formula; symmetry; case; theory; remark; result
Al1 As6 In5; #6; -; LDA; -; theoretical HOMO-LUMO gap 0.026 eV
ordered Hg0.75Zn0.25Se0.5Te0.5; #6; neutral mercury vacancy (V_Hg) (site 1 of 3), 32 atoms per supercell; LDA; -; theoretical HOMO-LUMO gap 0.000 eV
La2TaNbO8; C2; As substituting for O (site 1 of 4), 1 in 16; HSE06; -; "theoretical HOMO-LUMO gap 1.573 eV; net spin magnetisation per cell 1 Bohr magnetons; maximum local spin moment 0.372 Bohr magnetons"
ordered CdS0.5Se0.5; #59; neutral selenium antisite on the sulfur site (Se_S), 32 atoms per supercell; LDA; -; theoretical HOMO-LUMO gap 0.000 eV
C6 Cd2 N6 Ru1; #162; selenium on the nitrogen site (Se_N), 1 in every 18 substituted; DD-RSH-CAM; -; "theoretical HOMO-LUMO gap 2.984 eV; net spin magnetisation per cell 1 Bohr magnetons; maximum local spin moment 0.477 Bohr magnetons"
As4 Ca1 In2 Sr2; #2; neutral calcium vacancy (V_Ca), 36 atoms per supercell; PBEsol; doubtful: the cell's symmetry or starting geometry may have kept it from a lower structure; theoretical HOMO-LUMO gap 0.000 eV
Mg1 O3 V1; #63; arsenic on the vanadium site (As_V), 1 in every 6 substituted; HSEsol; -; "theoretical HOMO-LUMO gap 1.766 eV; net spin magnetisation per cell 4 Bohr magnetons; maximum local spin moment 0.774 Bohr magnetons"
hexagonal tungsten trioxide; #191; silver on the tungsten site (Ag_W), doped with 16.7% silver; r2SCAN; doubtful: the moment doesn't fit the electron count, so bands are partly filled on this k-mesh; theoretical HOMO-LUMO gap 0.000 eV